When tetragonal ordered AuCd0.5Zn0.5 (space group P4/mmm) (started as Cmmm) is calculated with SCAN (remark: doubtful), the average vF is 14.61 10⁵ m/s.
When CsCl-type RuGa (-0.75% biaxial strain in the (001) plane) is calculated with optB88-vdW, the N(E) within ~0.2 eV of EF is 0.946 states/eV per atom, the average vF is 4.635 10⁵ m/s, the energy relative to the unstrained structure is 1.288 meV atom⁻¹ and the direction-averaged in-plane stress σip (positive for tension) is -2.097 GPa.
When trigonal SnV2S5Te (space group P3m1) is calculated with DFT-LDA, the magnetic moment is 0.1 μ_B/atom.
When SnO (space group Cmce) (at 2 GPa) is calculated with DFT-LDA, the computed bandgap energy is 1.1 eV. Measurements on SnO (P4/nmm) at ambient pressure find a band gap of 0.7 eV (indirect, optical absorption).
When tetragonal YMnSb2 (space group P4/nmm) is calculated with r²SCAN, the atomic volume is 24 Å3/atom.
We ran r²SCAN on AgCu (space group P4/mmm) (-1% uniaxial strain along [100]) and found that its N(E) within ~0.2 eV of EF is 0.273 states/eV per atom, its energy relative to the unstrained structure is 0.406 meV atom⁻¹ and its uniaxial normal stress (compression negative) is -0.800 GPa.
When tetragonal Fe2AgMg3 (space group P4/mmm) is calculated with GGA-PBEsol, the N(E) within ~0.2 eV of EF is 0.627 states/eV per atom, the spin polarization near EF is -50.21 %, the arithmetic mean of the Voigt and Reuss shear moduli is 45.41 GPa, the E_VRH is 115.1 GPa, the single-crystal elastic constant C11 is 170.2 GPa and the single-crystal elastic constant C12 is 14.87 GPa.
We ran r²SCAN on orthorhombic ordered Sn0.4Ge0.3Si0.3 (space group Imm2) (-4.5% biaxial strain in the (001) plane, other dimensions held) and found that its N(E) within ~0.2 eV of EF is 0.050 states/eV per atom, its energy relative to the unstrained structure is 55.75 meV atom⁻¹ and its direction-averaged in-plane stress σip (positive for tension) is -8.137 GPa.
We ran PET-OMat-S+D3(BJ) (machine-learned potential) on 3R-MoSe2 (space group R3m) (+1% uniaxial strain along [0001]) and found that its energy relative to the unstrained structure is 0.289 meV atom⁻¹ and its uniaxial normal stress (compression negative) is 0.462 GPa.
We ran PET-OMat-S (machine-learned potential) on tetragonal Co2Ti3Al3 (space group P4/mmm) and found that its enthalpy of formation is -0.5 eV per atom.
When rhombohedral Zn7S2Te5 (space group R3m) is calculated with r²SCAN, the unit-cell parameter a is 4.190 Å, the c is 71.69 Å, the crystal density is 5.301 g/cm³ and the mean nearest-neighbor separation is 2.510 Å.
When trigonal Li2CdSTe (space group P3m1) (+3% biaxial strain in the (0001) plane) is calculated with HSE, the electron band mass is 0.17 m_e.
We ran MACE-MPA-0 (machine-learned potential) on CaCd (space group Pnma) (on the lattice of CaZn) and found that its bulk modulus B is 42 GPa.
When monoclinic W2AlInS8 (space group Cm) is calculated with GGA-PBEsol, the enthalpy of formation is -0.6 eV per atom.
When monoclinic Sc6Se5 (space group C2/m) is calculated with GGA-PBEsol, the lowest Γ-point phonon frequency excluding acoustic modes (imaginary reported as negative) is 74.96 cm^-1.
We ran GGA-PBEsol on monoclinic HfCu5Au4 (space group C2/m) and found that its N(E) within ~0.2 eV of EF is 0.333 states/eV per atom.